First-principles data

Cl_O in amorphous In-Ga oxide (In:Ga = 3:1) (O site, first-shell In at 2.15, 2.16, 2.17 and 2.21 Å in the undefected cell) was studied in HSE06 (relaxed in HSE06) (remark: a learned potential made the glass; not checked against measurements; one site in one model; one of its charges may have a lower form; includes a lasting rearrangement of the glass), where its trap depth Ec − Et (+/−) equals -1.12 eV.

Al(CH3)2 adsorbed on Al-terminated θ-CuAl2(001) precovered with 2.2 Me-amd per nm² (1.83 nm² cell, Me-amd: N,N'-dimethylacetamidinate) was studied in rev-vdW-DF2 (remark: the layer has a lower arrangement that the search missed), where its net Bader charge of the adsorbate equals 0.26 e, its adsorbate-induced work function change equals 0.28 eV and its ω_max of the adsorbate (harmonic) equals 2978 cm-1.

Within r2SCAN, the point defect Al_{Si} in nickel disilicide in Fm3̄m, cubic is found to have a net Bader charge of aluminum of 2.20 e, an Al magnetic moment of 0 Bohr magnetons, an Ω_rel of 0.2 Å³, a shortest Al-Ni interatomic distance of 2.39 Å and a shortest Al-Si interatomic distance of 2.68 Å.

The Hf_{La}–Va_{O} pair in hexagonal lanthanum oxide (charge +1, on the O site with 6 La at 2.73 Å, atom: Hf with 5 O at 2.04 to 2.20 Å, part of the defect) was studied in HSE06 ΔSCF on r2SCAN geometries (remark: such values missed their lab check, which had only other elements; the frozen core may make Hf's shifts 10 to 20% too large), where its Hf 4f XPS chemical shift vs. Hf on the La site (q = +1) equals -0.52 eV.